Within DD-PBE0 on HSE06 geometries, the B-Li pair (BMg–LiMg) in periclase (magnesium monoxide) (spin-1/2 center with charge +1, near-Cs symmetry) (remark: HSE06, which gave the structure, may spread the hole too far) is found to have a N↑ − N↓ summed over all B atoms of 0.00 electrons, a N↑ − N↓ summed over all Li atoms of 0.00 electrons, a N↑ − N↓ summed over all Mg atoms of -0.01 electrons and a N↑ − N↓ summed over all O atoms of 1.02 electrons.

Within HSE06, the Mg-N pair (MgB–NB) in h-boron nitride (No. 194) (charge state 0, total spin S = 1/2, near-C1 symmetry, experimental lattice constants) is found to have a N↑ − N↓ summed over all B atoms of 0.12 electrons, a N↑ − N↓ summed over all Mg atoms of 0.01 electrons and a N↑ − N↓ summed over all N atoms of 0.87 electrons.